Simulation summary

Within r2SCAN+rVV10, Ba40NbGeBi14O16 (space group I4/mmm) is found to have a largest atomic moment of 3.71 μB, a magnetisation of 0.00 T and a lead of parallel spins over the best other order of -2 meV per magnetic atom. Within r2SCAN+U, Mn11As2O16 (space group C2/m, No. 12) is found to have a density of 4.90 g/cm³ and an energy above competing phases of 65 meV/atom. V2BiO4 (space group Cc, No. 9) was studied in r2SCAN (remark: the magnetic order is undecided), where its net moment equals 0.3 μB per atom. Eu6TeO12 (space group R-3) was studied in r2SCAN, where its shear modulus equals 66 GPa and its Young's modulus equals 170 GPa. the GaRuSc2 (110) surface (space group Fm-3m, No. 225) was studied in r2SCAN (remark: on (110), next to Ru and Sc), where its energy of CH4's fragments side by side in r2SCAN equals -1.37 eV. Within HSE06, ScAsO3 (space group P6_322, No. 182) is found to have a theoretical band gap of 4.1 eV. OsIr2 (space group Cmcm) was studied in r2SCAN+rVV10, where its density equals 22.68 g/cm³, its energy above competing phases equals 24 meV/atom, its cohesive energy equals 7.91 eV/atom and its states at Fermi level equals 0.74 per eV per atom. Within PET-OMat corrected by r2SCAN, by classical dynamics, Nb4Sc4F27 (space group P-1, No. 2) (element: F, temperature: 800, vacancies: 0) (remark: an upper limit) is found to have a log10 of F's tracer diffusion coefficient (or its upper limit) at 800 K in the perfect crystal, in dynamics under a potential corrected by DFT of -6.91 cm²/s and a log ionic conductivity of F (or its upper limit) at 800 K in the perfect crystal of -2.00 log₁₀ of S/cm. Within r2SCAN, the SnCo2Lu (110) surface (space group Fm-3m, No. 225) (remark: on (110), N next to Lu, H to Co and Lu) is found to have a barrier to splitting adsorbed NH3 in r2SCAN of 0.88 eV and a transition-state energy for splitting NH3 in r2SCAN of -0.19 eV. Within HSE06, Mo4CuNa7O16 (space group P2/m, No. 10) is found to have a theoretical band gap of 3.0 eV. Within r2SCAN+rVV10, Be4CdTe5 (space group Cmc2_1, No. 36) is found to have an energy of formation of -0.4 eV per atom. Al4HfSi2C6 (space group P-3m1, No. 164) was studied in r2SCAN, where its bulk modulus equals 194 GPa. CsGa4O4H3F8 (space group Cm, No. 8) (gap: G0W0, wavelength: 589, thickness: 500) was studied in r2SCAN with independent particles and G0W0's gap, at 589 nm, where its refractive index at 589 nm, if that lies below the direct gap equals 1.46 and its birefringence at 589 nm, if that lies below the direct gap equals 0.016. Within r2SCAN, the Ga2Mn (210) surface (space group P-1, No. 2) is found to have a work function of 4.3 eV. Within r2SCAN+U+rVV10, Ni2Y2O7 (space group Fd-3m, No. 227) is found to have a theoretical band gap of 0.9 eV. Within r2SCAN, Sc3CuO6 (space group Ia-3, No. 206) is found to have a theoretical band gap of 1.2 eV. the Ti2ScGeN2 (20-21) surface (space group P6_3/mmc, No. 194) was studied in r2SCAN, where its surface energy equals 1.6 J/m². Within LDA, Al7Pd16Nb6 (space group Fm-3m, No. 225) is found to have a net moment of 0.0 μB per atom. W4ThLaSr4N12 (space group Cmmm, No. 65) was studied in r2SCAN, where its bulk modulus equals 164 GPa. Sulfur-site phosphorus (P_S) in BeAgNaSiS4 (space group C222_1, No. 20) was studied in the study of a defect (r2SCAN, against HSE06's band edges), where its defect's formation energy in mid-gap, under the growth that favours it equals 1.40 eV. Zn3N2 (space group Ia-3, No. 206) was studied in OFR2, where its density equals 6.52 g/cm³ and its states at Fermi level equals 0.00 per eV per atom. Experiment gives it a density of 6.22 g/cm³ (cubic, 298 K). Bi2Sr4Te (space group I-42d, No. 122) was studied in HSE06, where its theoretical band gap equals 1.5 eV. IrSb2 (space group P2_1/c, No. 14) was studied in r2SCAN+rVV10, where its shear modulus equals 84 GPa and its Young's modulus equals 209 GPa. Within r2SCAN, the (105) surface of ThRh2Ge2 (space group I4/mmm) is found to have a work function of 3.8 eV.